[DFT (PBE)] L21 Ru2FeSi: formation enthalpy = -0.35 eV atom⁻¹